{"compound": "geikielite (magnesium metatitanate)", "space_group": "R3̄", "method": "r²SCAN+U", "lattice thermal conductivity along the a axis at 300 K from the Boltzmann transport equation with r2SCAN+U [W/mK]": 12.55, "lattice thermal conductivity along the b axis at 300 K (BTE, r2SCAN+U) [W/mK]": 12.55, "r²SCAN+U Boltzmann transport lattice thermal conductivity κ_lat along [001] at 300 K [W/mK]": 11.65, "maximum directional κ_L at 300 K from the r2SCAN+U phonon Boltzmann transport equation [W/mK]": 12.55, "r2SCAN+U BTE phonon MFP at 50% thermal conductivity accumulation at 300 K [nm]": 48.9, "orientation-averaged κ_ph at 300 K with all elements monoisotopic (Boltzmann transport, r2SCAN with a Hubbard U correction) [W/mK]": 12.39, "measured": "thermal conductivity = 6.7 W/(m K) (ceramic, 298 K, 1.7% porosity)"}
{"compound": "Ni₆O₇", "space_group": "P1̄", "method": "r²SCAN+U", "remark": "without scattering by spins", "lattice thermal conductivity along the a axis at 300 K from the Boltzmann transport equation with r2SCAN+U [W/mK]": 10.34, "lattice thermal conductivity along the b axis at 300 K (BTE, r2SCAN+U) [W/mK]": 10.31, "r²SCAN+U Boltzmann transport lattice thermal conductivity κ_lat along [001] at 300 K [W/mK]": 8.34, "maximum directional κ_L at 300 K from the r2SCAN+U phonon Boltzmann transport equation [W/mK]": 10.49, "orientation-averaged κ_ph at 300 K with all elements monoisotopic (Boltzmann transport, r2SCAN with a Hubbard U correction) [W/mK]": 9.83}
{"compound": "LiV(HPO₄)(PO₄)", "space_group": "Pc", "method": "r²SCAN+U", "remark": "without scattering by spins", "lattice thermal conductivity along the a axis at 300 K from the Boltzmann transport equation with r2SCAN+U [W/mK]": 5.21, "lattice thermal conductivity along the b axis at 300 K (BTE, r2SCAN+U) [W/mK]": 3.62, "r²SCAN+U Boltzmann transport lattice thermal conductivity κ_lat along [001] at 300 K [W/mK]": 4.35, "maximum directional κ_L at 300 K from the r2SCAN+U phonon Boltzmann transport equation [W/mK]": 5.24, "orientation-averaged κ_ph at 300 K with all elements monoisotopic (Boltzmann transport, r2SCAN with a Hubbard U correction) [W/mK]": 4.30}
{"compound": "BaV3O8", "space_group": "P21/m", "method": "r²SCAN+U", "remark": "without scattering by spins", "lattice thermal conductivity along the a axis at 300 K from the Boltzmann transport equation with r2SCAN+U [W/mK]": 1.29, "lattice thermal conductivity along the b axis at 300 K (BTE, r2SCAN+U) [W/mK]": 2.01, "r²SCAN+U Boltzmann transport lattice thermal conductivity κ_lat along [001] at 300 K [W/mK]": 0.90, "maximum directional κ_L at 300 K from the r2SCAN+U phonon Boltzmann transport equation [W/mK]": 2.01, "orientation-averaged κ_ph at 300 K with all elements monoisotopic (Boltzmann transport, r2SCAN with a Hubbard U correction) [W/mK]": 1.39}